Computed values

In6As5Sb (space group P3m1), -3% biaxial strain in the (11-20) plane by PET-OMat-S (machine-learned potential) -> energy relative to the unstrained cell 15.96 meV/atom, mean in-plane stress, positive in tension -2.805 GPa
NaH2AlCO5 (space group Imma), -2% uniaxial strain along [001] by PBEsol -> energy relative to the unstrained cell 0.955 meV/atom, uniaxial stress, positive in tension -1.444 GPa
Hf2BiKO6 (space group Pmm2), -1.5% uniaxial strain along [010] by SevenNet-0 (machine-learned potential) -> energy relative to the unstrained cell 1.794 meV/atom, uniaxial stress, positive in tension -2.661 GPa
Al2AuInP4 (space group Pmm2), -2.4% uniaxial strain along [010], other dimensions held by MACE-MPA-0 (machine-learned potential) -> energy relative to the unstrained cell 4.557 meV/atom, uniaxial stress, positive in tension -2.767 GPa
Cu7Zn (space group P2/m), -3% uniaxial strain along [100] by PBEsol (remark: doubtful) -> energy relative to the unstrained cell 5.222 meV/atom
3R-MoS2 (space group R3m), -1% uniaxial strain along [0001] by LDA -> energy relative to the unstrained cell 0.331 meV/atom, uniaxial stress, positive in tension -0.649 GPa
V2AlC MAX phase (space group P63/mmc), +2% biaxial strain in the (0001) plane, other dimensions held by PET-OMAD-S (machine-learned potential) -> energy relative to the unstrained cell 11.01 meV/atom, mean in-plane stress, positive in tension 7.252 GPa
ordered Zr0.5Ti0.5O2 (space group Pmma), +1.5% uniaxial strain along [010] by rigid-ion Morse (force field) -> energy relative to the unstrained cell 3.264 meV/atom, uniaxial stress, positive in tension 5.323 GPa
ordered Hg0.5Zn0.5S (space group P3m1), +1% biaxial strain in the (11-20) plane by PET-OMat-S (machine-learned potential) -> energy relative to the unstrained cell 1.395 meV/atom, mean in-plane stress, positive in tension 0.957 GPa
GaBN2 (space group P3m1), -0.8% biaxial strain in the (0001) plane by MACE-MPA-0 (machine-learned potential) -> energy relative to the unstrained cell 1.647 meV/atom, mean in-plane stress, positive in tension -3.884 GPa
TlCsCl3 (space group Fm-3m), -3% biaxial strain in the (001) plane, other dimensions held by SevenNet-l3i5 (machine-learned potential) -> energy relative to the unstrained cell 9.761 meV/atom, mean in-plane stress, positive in tension -1.569 GPa
CoTiGe (space group P-62m), +1.6% biaxial strain in the (0001) plane, other dimensions held by PBEsol (remark: doubtful) -> energy relative to the unstrained cell 7.739 meV/atom